Simulation summary

* C14H20O2 in P-1: r²SCAN+rVV10 minimum hydrogen–oxygen bond distance d_min 1.02 Å, minimum carbon–hydrogen bond distance d_min 1.08 Å, minimum carbon–oxygen bond distance d_min 1.24 Å, distance between nearest carbon atoms 1.38 Å
* PdNpI6 in C2/m: r²SCAN+rVV10 shifted to the HSE06 gap index of refraction at 589 nm approximately perpendicular to the bc-plane 2.85, RI at 589 nm (vibration direction 7° from b) 3.06, refractive index n for 589 nm light polarised at 9° to the c axis 3.08
* CuMgSr in C2/m: DFT-r2SCAN distance between nearest copper atoms 2.50 Å, minimum magnesium–copper bond distance d_min 2.68 Å, minimum strontium–copper bond distance d_min 3.05 Å
* Ga2Y2GeSi in Amm2: DFT-r2SCAN mean interband ε″ (800–2500 nm) 34
* Co3Sn2 in R-3m: DFT-r2SCAN total magnetic moment per atom 0.92 μ_B/atom
* InO2F4 in C2/m: r²SCAN+rVV10 shifted to the HSE06 gap calculated absorption onset relative to the band gap 0.17 eV, direct absorption onset at α = 10 μm⁻¹ 2.56 eV, direct optical absorption coefficient α at λ = 589 nm 0.00 per μm, photovoltaic efficiency limit of a 0.5 μm film from direct optical transitions 11.5 %
* HgCaF6 in R-3: DFT-r2SCAN formation energy per atom -2.16 eV/atom
* TcLa2O5 in I4/m: DFT-r2SCAN formation energy per atom -3.01 eV/atom